## Mg2In9Sn (P4/mmm), neutral In vacancy (site 4 of 4), 24-atom cell, from the pure elements
DFT-HSE06 results
remark: doubtful: it includes the strain energy of another functional's geometry
formation energy: 0.42 eV

## orthorhombic ScIn<sub>2</sub>N<sub>3</sub> (Immm)
DFT-HSE06 results
computed widest gap near the Fermi level: 1.913 eV
computed gap between filled and empty levels: 1.913 eV

## cubic SiC<sub>2</sub>N<sub>4</sub> (Pn-3m), Au at the Si position (AuSi), 1 in 8
SevenNet-0 (machine-learned potential) results
substitution energy: 7.63 eV

## trigonal PtNiAgAl<sub>3</sub> (P3m1)
DFT-r2SCAN results
formation energy: -0.43 eV per atom